DFT results

optB86b-vdW predicts that SnMo3Te8 [#25] has a DOS within ~0.4 eV of E_F of 0.451 states/eV per atom.

DFT-LDA gives Co2Ni2As3P [#25] (at 20 GPa) a DOS within ~0.2 eV of E_F of 0.539 states/eV per atom.